compound	symmetry	system	functional	remark	result
amorphous InGaO_x (In/Ga = 3/1)	-	O atom (bonded to 2 In and 1 Ga at 1.82 to 2.11 Å), defect-free, melt-quenched sample 7	HSE06 on r2SCAN geometries	such values missed their lab check; a learned potential made the glass	¹⁷O C_Q 5.70 MHz
SiH3SiH2 adsorbed on Si-terminated IrSi(011) (axes b < a < c) with 5.1 F per nm² adsorbed beforehand	-	slab area 1.57 × 10⁻¹⁴ cm² per cell	optB88-vdW//rev-vdW-DF2	the same calculation in rev-vdW-DF2 missed its lab check on clean surfaces; a bond is so stretched that an adsorbate may be little more than its pieces	reaction energy of formation from gaseous SiH4 and gaseous H2 -1.64 eV
luzonite Ga3AlAs4	P-43m	Re on Al's site, an ordered alloy	HSE06 hybrid DFT	a charge may not be stable	lowest stable charge state -1 e
4H-SiC	P6_3mc	substitutional Cd impurity at the C site (Cd_C), 4H crystal, h site of the C sublattice, uncharged defects, spin 2S = 2, n_def = 1×10²⁰ cm⁻³	r2SCAN + T-matrix and Boltzmann transport	this method missed its lab check; leaves out scattering by the defect's spin or reorientation	in-plane (⊥ c) lattice thermal conductivity at room temperature 122 W/(m K); lattice thermal conductivity along the c axis at room temperature 113 W/(m K)
Sn_2/(2×1)-O/W(110) (θ_O = 0.5 ML, O at 3-fold hollow sites)	-	minimum-energy configuration found, non-reacted with the surface	RPBE	the same calculation in r2SCAN+rVV10 missed its lab check	cluster binding energy per atom vs. separated adatoms on the surface (positive = bound) 0.00 eV; E_detach (one atom to an isolated adatom) -0.01 eV; average binding energy per atom of the supported cluster, free-atom reference (positive = bound) 2.82 eV
Si2Cl6* → SiCl2SiCl3* + Cl* on CoSi(100) (Co/Si-terminated) with 2.6 nm⁻² of preadsorbed N,N'-dimethylacetamidinate	-	1.56 nm² cell, Me-amd: N,N'-dimethylacetamidinate	harmonic transition-state theory on optB88-vdW//rev-vdW-DF2	the same calculation in rev-vdW-DF2 missed its lab check on clean surfaces' barriers; the saddle has no imaginary mode on a rigid slab; may be too fast, as any rise to the separated fragments isn't counted	200 °C forward rate constant, log10(k/s⁻¹) 11.8; 300 °C forward rate constant, log10(k/s⁻¹) 12.0; 400 °C forward rate constant, log10(k/s⁻¹) 12.1; common logarithm of the reaction probability per surface collision from the gas phase at 300 °C, layer blocking not included 0.0
O vacancy close to the Si(001)/SiO2 interface	-	5.9 Å into the amorphous SiO2 from interface 1, total charge 0, reaction: Si-Si + a free H atom → Si• + H-Si, or a bridge of H	LC-ωPBE	one path at one site in one model; an end point may not be fully relaxed; may include a change elsewhere in the stack; the path dips below its start; not checked against measurements	IS energy w.r.t. neutral site + H atom at infinite separation 0.05 eV
the reaction SiI3OCH3* → SiI2OCH3* + I* on Si-terminated ZrSi2(021) (axes c < a < b)	-	-	optB88-vdW//rev-vdW-DF2	not checked against measurements	reaction energy with each species adsorbed separately -1.95 eV
amorphous oxide with a metal composition of In:Ga:Zn = 5:1:6	-	Zn atom (bonded to 4 O; 3.27 Å from the defect) at interstitial H (charge -1; as a hydroxyl; nearest metals In at 2.7 Å, Zn at 2.7 Å, Ga at 2.8 Å, Zn at 2.8 Å and Zn at 3.3 Å)	r2SCAN meta-GGA	not checked against measurements; a learned potential made the glass; it may ionize in a larger cell; metals trap two of the electrons, and in HSE06 such forms are almost never as stable as charge +1; without the cell's charged background, about 0.2 eV higher per unit of positive charge; with the core hole its sign may differ	initial-state contribution to the Zn 1s binding energy shift from the average over Zn atoms in the defect-free film 0.03 eV; Zn 1s binding energy shift in the initial-state approximation, relative to the same atom without the defect 0.09 eV
bixbyite In2O3	Ia-3	Os on In's site, charge +3, spin 1, on the In site with 6 O at a mean 2.19 Å, about C2 symmetry, nucleus: In with 6 O at 2.08 to 2.43 Å, 3.43 Å from the atom with the most spin, mean of 2 alike	PBEsol on HSE06 geometries	-	N↑ − N↓ in the atom's Voronoi cell 0.006 electrons
WS2	-	recoiling W atom, 2H polytype, bonded to 6 S, 150-atom supercell at 0 K, r2SCAN+rVV10 lattice, recoil along [-1 0.52 0.48 0.11], 36° off a bond direction, passing 0.9 Å from the W atom 3.0 Å ahead, single trajectory at 35.7 eV recoil	r2SCAN molecular dynamics	-	PKA displacement at t = 8.61 fs 0.52 Å; PKA displacement at t = 12.54 fs 0.74 Å; PKA displacement at t = 18.97 fs 1.07 Å; PKA displacement at t = 27.6 fs 1.45 Å; PKA displacement at t = 42.9 fs 1.87 Å; PKA displacement at t = 62.16 fs 2.15 Å
gas-phase dissociative electron attachment e⁻ + SbH2(NHtBu) → SbH2 + NHtBu⁻	-	-	ωB97M-V//ωB97X-D3(BJ)	not checked against measurements	minimum energy thermochemically required for the reaction at 0 K 1.58 eV